Computed values

HgTl2PbBr4 (C2/m) by DFT-r2SCAN -> calculated bandgap energy 2.22 eV
Rh2 Sc3, (0001)-cut slab, roughly 11 Å in thickness, outermost Sc sites occupied by Lu by MS1 -> calculated bandgap energy 0.00 eV